Computed values

According to MS-B86bl, LaAuAgGe2 (space group I-4m2) has a density of states within about 0.2 eV of the Fermi level of 0.268 states/eV per atom.
At the r2SCAN level, the (100) surface of SrScPd2Al (space group I-4m2) (4.3 Å film) shows a density of states within about 0.2 eV of the Fermi level of 0.843 states/eV per atom.
At the PBEsol level, the (010) surface of ZnCaAs (space group C2/m, no. 12) (10.5 Å thick) shows an electron affinity of 3.1 eV.
According to r2SCAN, NiSn6Bi (space group C2/m) has a shortest distance between two atoms of 2.519 Å.